According to PET-MAD-S 1.6 (machine-learned potential), V2CS in P63/mmc has a bulk elastic modulus of 179 GPa.
At the GGA-PBEsol level, CsRbReO4 in I-4 shows a bulk elastic modulus of 15 GPa.
According to PET-OMat-S (machine-learned potential), Ni3Cu4 in R3m has a bulk elastic modulus of 169 GPa.
At the PET-OMAD-S (machine-learned potential) level, LaCu6As2 in P4/mmm shows a bulk elastic modulus of 102 GPa.
According to HSE06 hybrid DFT, Lu3Zn4Si2 in P-62m has a bulk elastic modulus of 88 GPa.
At the HSE06 hybrid DFT level, Sc5Ag4Tl in P4/mmm shows a bulk elastic modulus of 82 GPa.
At the DFT-LDA level, AgPd2Zn in Fm-3m (initial space group: Fm-3m) shows a bulk elastic modulus of 180 GPa.
According to GGA-PBEsol, Mg4PdAg2 in R-3m has a bulk elastic modulus of 65 GPa.
At the SevenNet-l3i5+D3(BJ) (machine-learned potential) level, In2GaSe2S in P3m1 shows a bulk elastic modulus of 32 GPa.
At the GGA-PBEsol level, SrSn2Te3 in P-3m1 shows a bulk elastic modulus of 43 GPa.
According to GGA-PBEsol, K2NbVS4 in P-6m2 has a bulk elastic modulus of 77 GPa.
According to MACE-MPA-0 (machine-learned potential), KLaZr2O6 in P4/mmm has a bulk elastic modulus of 164 GPa.
At the PET-OMat-S (machine-learned potential) level, PdNi2Zn in P4/mmm (lattice fixed to that of PdNi2Al) shows a bulk elastic modulus of 169 GPa.
According to PET-MAD-S 1.6 (machine-learned potential), BeZn3Se4 in I-42m has a bulk elastic modulus of 64 GPa.
At the r2SCAN meta-GGA level, cubic perovskite CsHgCl3 shows a bulk elastic modulus of 34 GPa.
According to PET-MAD-S 1.6 (machine-learned potential), NbMoWPt2Si6 in P1 (P1 atomic arrangement with 100% mixed pairs) has a bulk elastic modulus of 177 GPa.